Calculated properties

crystal; space group; system; theory; quadrupole coupling eQVzz/h of ²⁷Al [MHz]; net spin on the atom (in its Voronoi cell) [electrons]
alpha-aluminum(III) oxide; R-3c; fluorine–hafnium defect pair (FO–HfAl), charge -1, spin 1/2, about C1 symmetry, nucleus: Al with 5 O at 1.89 to 2.05 Å, 3.05 Å from the atom with the most spin; PBEsol on HSE06 geometries; -8.55; 0.007
aluminium nitride (AlN); -; lithium–silicon defect pair (LiAl–SiAl), charge 0, spin 1/2, about C1 symmetry, nucleus: Al with 4 N at 1.86 to 1.92 Å, 1.88 Å from the atom with the most spin; DD-PBE0 on HSE06 geometries; -4.59; -0.001